According to RPBE//r²SCAN+rVV10, the reaction Al* + 3 F* + 2 H2(g) → Al vacancy + AlH2F(g) + 2 HF(g) at a top Al atom (originally bonded to 2 O and 2 F) on amorphous Al2O3 with 7.2 F per nm² (1.11 nm² cell) (remark: r2SCAN+rVV10 missed its lab check on which materials etch; one patch of a glass that a learned potential made; the surface is metastable, as it has a lower form) has an overall reaction energy per removed atom of 4.84 eV.
At the RPBE//r²SCAN+rVV10 level, the reaction Hf* + 4 F* + 2 Hacac(g) → Hf vacancy + HfF2(acac)2(g) + 2 HF(g) at a top Hf atom (originally bonded to 5 F and 1 O) on non-crystalline HfO₂ with 6.7 F atoms per square nanometre (1.19 nm² cell) (remark: r2SCAN+rVV10 missed its lab check on which materials etch; one patch of a glass that a learned potential made; the surface is metastable, as it has a lower form) shows an overall reaction energy per removed atom of 1.70 eV.